Computed values

r²SCAN gives a (11-20) slab of 2H-ZnS (slab thickness = 5.8 Å) an average nearest-neighbour interatomic distance of 2.271 Å, an extent of the slab's atomic coordinates along the surface normal of 4.018 Å and a shortest interatomic distance of 2.241 Å.

PBE predicts that a (1 0 0) slab of CeGa2Al2 (space group I4/mmm, #139) (slab thickness = 4.2 Å) has an average nearest-neighbour interatomic distance of 2.736 Å, an extent of the slab's atomic coordinates along the surface normal of 2.433 Å and a shortest interatomic distance of 2.634 Å.

PBE+D3(BJ) predicts that a sheet of I-Cu2WS4 (space group I-42m) (3 layers) has an average nearest-neighbour interatomic distance of 2.261 Å, a thickness between the outermost atoms of 12.45 Å and a mean layer spacing of 4.919 Å.

r²SCAN gives a (1 0 0) slab of RuIrO4 (space group P-42_1m, #113) (slab thickness = 8.9 Å) an average nearest-neighbour interatomic distance of 1.929 Å, an extent of the slab's atomic coordinates along the surface normal of 8.628 Å and a shortest interatomic distance of 1.890 Å.

PBE gives the (100) surface of Si2CGe (space group Pmn21) (3.4 Å film) an average nearest-neighbour interatomic distance of 1.939 Å, an extent of the slab's atomic coordinates along the surface normal of 3.046 Å and a shortest interatomic distance of 1.784 Å.

PBEsol predicts that the (100) surface of Ti2SiGe (space group C2/m) (8.7 Å film) has an average nearest-neighbour interatomic distance of 2.609 Å, an extent of the slab's atomic coordinates along the surface normal of 6.707 Å and a shortest interatomic distance of 2.594 Å.

PBE gives a (10-10)-oriented film of PdTe2 (thickness of about 11 Å, with substitution of the outermost Te by Se) an average nearest-neighbour interatomic distance of 2.630 Å, a thickness between the outermost atoms of 8.828 Å and a substituent–host NN distance in the slab of 2.578 Å.

PBE predicts that a (11-20) slab of delta-WN (space group P-6m2, #187) (slab thickness = 7.2 Å) has an average nearest-neighbour interatomic distance of 2.143 Å, an extent of the slab's atomic coordinates along the surface normal of 5.605 Å and a shortest interatomic distance of 2.105 Å.

LDA gives a (11-20) slab of MnFePt (space group P3m1, #156) (slab thickness = 6.4 Å) (remark: doubtful) an average nearest-neighbour interatomic distance of 2.307 Å, an extent of the slab's atomic coordinates along the surface normal of 5.311 Å and a shortest interatomic distance of 2.171 Å.

PBEsol predicts that a (1 0 0) slab of MoPtNi (space group Imm2, #44) (slab thickness = 6.7 Å) has an average nearest-neighbour interatomic distance of 2.529 Å, an extent of the slab's atomic coordinates along the surface normal of 5.249 Å and a shortest interatomic distance of 2.481 Å.

PBEsol gives a (1 1 0) slab of WP (space group I4_1md, #109) (slab thickness = 4.5 Å) an average nearest-neighbour interatomic distance of 2.417 Å, an extent of the slab's atomic coordinates along the surface normal of 3.674 Å and a shortest interatomic distance of 2.374 Å.

PBE predicts that a (0 0 1) slab of baddeleyite TiO2 (slab thickness = 5.0 Å) has an average nearest-neighbour interatomic distance of 1.815 Å, an extent of the slab's atomic coordinates along the surface normal of 4.211 Å and a shortest interatomic distance of 1.781 Å.

PBE predicts that a (11-20) slab of MnTiAsSb (space group P3m1, #156) (slab thickness = 7.5 Å) has an average nearest-neighbour interatomic distance of 2.545 Å, an extent of the slab's atomic coordinates along the surface normal of 6.289 Å and a shortest interatomic distance of 2.483 Å.

PBEsol gives a (1 0 0) slab of ordered Cd0.5Hg0.5S (space group Pmn2_1, #31) (slab thickness = 8.3 Å) an average nearest-neighbour interatomic distance of 2.475 Å, an extent of the slab's atomic coordinates along the surface normal of 6.572 Å and a shortest interatomic distance of 2.440 Å.

PBE+D3(BJ) gives a nanosheet of 2H beta-GaSe (2-layer) an average nearest-neighbour interatomic distance of 2.461 Å, a thickness between the outermost atoms of 12.80 Å and a mean layer spacing of 7.988 Å.

PBEsol gives the (100) surface of WTiSi2 (space group Imm2) (9.3 Å film) an average nearest-neighbour interatomic distance of 2.512 Å, an extent of the slab's atomic coordinates along the surface normal of 7.577 Å and a shortest interatomic distance of 2.449 Å.

PBEsol gives a (1 0 0) slab of MnP-type CrP (space group Pnma, #62) (slab thickness = 5.3 Å) (remark: doubtful) an average nearest-neighbour interatomic distance of 2.293 Å, an extent of the slab's atomic coordinates along the surface normal of 4.412 Å and a shortest interatomic distance of 2.233 Å.

PBEsol gives a (10-11) slab of Ta2NbC3 (space group P-62m, #189) (slab thickness = 5.0 Å) an average nearest-neighbour interatomic distance of 2.032 Å, an extent of the slab's atomic coordinates along the surface normal of 4.245 Å and a shortest interatomic distance of 1.990 Å.

PBE predicts that a (1 0 0) slab of ordered Mg0.5Zn0.5O (space group Pmn2_1, #31) (slab thickness = 5.0 Å) has an average nearest-neighbour interatomic distance of 1.922 Å, an extent of the slab's atomic coordinates along the surface normal of 3.314 Å and a shortest interatomic distance of 1.892 Å.

PBE predicts that a (0 1 0) slab of monoclinic Cu2GeS3 (space group Cc, #9) (slab thickness = 17.0 Å) has an average nearest-neighbour interatomic distance of 2.263 Å, an extent of the slab's atomic coordinates along the surface normal of 15.53 Å and a shortest interatomic distance of 2.210 Å.

PBEsol gives a (110)-oriented film of HfSnS4 (thickness ≈ 8 Å, indexed as {100} in the underlying cubic cell, Te substituted for the outermost S) an average nearest-neighbour interatomic distance of 2.476 Å, a thickness between the outermost atoms of 6.481 Å and a substituent–host NN distance in the slab of 2.698 Å.

r²SCAN predicts that a (0 1 0) slab of ScAl5N6 (space group C2/m, #12) (slab thickness = 13.2 Å) has an average nearest-neighbour interatomic distance of 1.970 Å, an extent of the slab's atomic coordinates along the surface normal of 11.73 Å and a shortest interatomic distance of 1.940 Å.

PBE+D3(BJ) predicts that a nanosheet of ordered SnS1.25Se0.75 (space group P3m1, #156) (1L) has an average nearest-neighbour interatomic distance of 2.621 Å, a thickness between the outermost atoms of 3.099 Å and a lattice parameter a of 7.451 Å.

PBE predicts that a (1 0 0) slab of PtNiSi2 (space group Pmn2_1, #31) (slab thickness = 5.3 Å) has an average nearest-neighbour interatomic distance of 2.305 Å, an extent of the slab's atomic coordinates along the surface normal of 3.393 Å and a shortest interatomic distance of 2.248 Å.